First-principles data

We ran r2SCAN on the recoil ejection of GeCl from the surface of Cl-covered Si0.5Ge0.5(100)(2×1) (two Cl per dimer, one on each atom) (kick along the outward normal to the group GeCl as a whole, which has 1 Ge-Ge and 2 Ge-Si bonds to the surface and whose Ge lies 2.07 Å below the highest atom, 1.22 nm² cell at 0 K) (remark: Bader's method divides the host's own bonds unreliably) and found that its q(Ge) of the kicked atom (Bader partitioning, before recoil) is 0.31 e, its average net atomic charge (Bader) per Ge atom bonded to it before the recoil is applied is -0.11 e and its average net atomic charge (Bader) per Si atom bonded to it before the recoil is applied is 0.51 e.